Task: estimate the r²SCAN result for InGa3AlSb5 (R3m).
Answer: cell volume per atom 30.2 Å3/atom

Q: What does MS-B86bl give for α-sodium aluminate?
A: The cell volume per atom is 9.7 Å3/atom.

Q: What does HSE give for Ta2Ni4Al3Ga3 (I4/mmm)?
A: The cell volume per atom is 13.3 Å3/atom.

Task: estimate the r²SCAN result for BaSm2O3 (P-3m1).
Answer: cell volume per atom 17.4 Å3/atom

Task: estimate the r2SCAN+rVV10 result for CdHg4SSe4 (I-4m2).
Answer: cell volume per atom 28.2 Å3/atom

Q: What does LDA give for CsYIn2I4Br2 (P1) (+1% [001] uniaxial strain) (remark: doubtful: it relaxed to a cell whose proportions differ from the given one's by over 8%)?
A: The cell volume per atom is 40.3 Å3/atom.

Q: What does r2SCAN+SOC give for CdPbGePAs (P1)?
A: The cell volume per atom is 25.0 Å3/atom.

Q: What does GGA-PBEsol give for NaCaSb (F-43m)?
A: The cell volume per atom is 32.4 Å3/atom.

Q: What does EAM (force field) give for ZrNiCuAl (F-43m)?
A: The cell volume per atom is 15.0 Å3/atom.

Task: estimate the LDA result for AuCuCoSn (P3m1) (at a pressure of 5 GPa).
Answer: cell volume per atom 15.6 Å3/atom

Q: What does r²SCAN give for zinc-blende cobalt mononitride?
A: The cell volume per atom is 9.4 Å3/atom.

Q: What does GGA-PBEsol give for CaCuAl (P4/nmm)?
A: The cell volume per atom is 20.2 Å3/atom.